Simulation summary

| Formula | Space group | System | Method | Remark | Result |
|---|---|---|---|---|---|
| Bi3SbPO4Cl | Cm | under biaxial strain of +1.2% in the (001) plane | CHGNet 0.3.0 (machine-learned potential) | - | total energy per atom referenced to zero strain 1.072 meV per atom; direction-averaged in-plane stress σip (positive for tension) 0.704 GPa |
| B2 ScRu | Pm-3m | +3% [110] uniaxial strain | SevenNet-l3i5 (machine-learned potential) | - | total energy per atom referenced to zero strain 4.346 meV per atom; uniaxial stress σ (positive in tension) 2.732 GPa |
| Nb2AsP | Imm2 | -0.5% biaxial strain in the (001) plane | GGA-PBE | - | total energy per atom referenced to zero strain 0.963 meV per atom; direction-averaged in-plane stress σip (positive for tension) -1.676 GPa |
| merenskyite (PdTe2) | - | under biaxial strain of +1% in the (0001) plane | MACE-MPA-0 (machine-learned potential) | - | total energy per atom referenced to zero strain 1.550 meV per atom; direction-averaged in-plane stress σip (positive for tension) 0.973 GPa |
| LiNa2CuSe2 | P-6m2 | +1% biaxial (0001) strain at constant perpendicular cell length | SevenNet-l3i5 (machine-learned potential) | - | total energy per atom referenced to zero strain 1.640 meV per atom; direction-averaged in-plane stress σip (positive for tension) 1.258 GPa |
| tetragonal BaTiO3 | - | shear strain of +5.4% between the [110] and [001] directions | rev-vdW-DF2 | doubtful: the cells may differ in a second way, such as a distortion that only some of them made, so their differences needn't come from the stated change | total energy per atom referenced to zero strain 9.617 meV per atom; shear component of the stress tensor 5.324 GPa |
| WSSe | - | 2D sheet, in-plane εxx = εyy = +3.2% | SevenNet-l3i5 (machine-learned potential) | - | total energy per atom referenced to zero strain 29.23 meV per atom; average in-plane stress (tensile positive) 4.488 N/m |
| YGaAl2N4 | P3m1 | -2% [0001] uniaxial strain | GGA-PBE | - | total energy per atom referenced to zero strain 4.070 meV per atom; uniaxial stress σ (positive in tension) -4.942 GPa |
| Ti2TaVC4 | C2/m | -4.5% biaxial (001) strain at constant perpendicular cell length | SevenNet-l3i5 (machine-learned potential) | - | total energy per atom referenced to zero strain 93.21 meV per atom; direction-averaged in-plane stress σip (positive for tension) -35.83 GPa |
| SnGeSiN4 | Pm | -0.5% [100] uniaxial strain | GGA-PBEsol | - | total energy per atom referenced to zero strain 0.157 meV per atom; uniaxial stress σ (positive in tension) -0.635 GPa |
| ScIn4GaN6 | P3m1 | +1.5% biaxial (0001) strain at constant perpendicular cell length | SevenNet-0 (machine-learned potential) | - | total energy per atom referenced to zero strain 5.851 meV per atom; direction-averaged in-plane stress σip (positive for tension) 4.003 GPa |
| ordered Hg0.5Zn0.5Te | P-4m2 | under uniaxial strain of -4.5% in the [001] direction, other dimensions fixed | GGA-PBE | - | total energy per atom referenced to zero strain 12.49 meV per atom; uniaxial stress σ (positive in tension) -2.565 GPa |
| Na2O | Pnma | +3% uniaxial strain along [100] | GGA-PBE | - | total energy per atom referenced to zero strain 2.837 meV per atom; uniaxial stress σ (positive in tension) 2.188 GPa |
| InGaPAs | R3m | under biaxial strain of +0.75% in the (0001) plane | MACE-MPA-0 (machine-learned potential) | - | total energy per atom referenced to zero strain 1.190 meV per atom; direction-averaged in-plane stress σip (positive for tension) 0.992 GPa |
| galena (PbS) | - | +0.75% [001] uniaxial strain | PET-OMat-S (machine-learned potential) | - | total energy per atom referenced to zero strain 0.515 meV per atom; uniaxial stress σ (positive in tension) 0.819 GPa |
| ordered W0.5Mo0.5S2 | P-6m2 | +2% biaxial (0001) strain at constant perpendicular cell length | PBE+D3(BJ) | - | total energy per atom referenced to zero strain 12.01 meV per atom; direction-averaged in-plane stress σip (positive for tension) 5.533 GPa |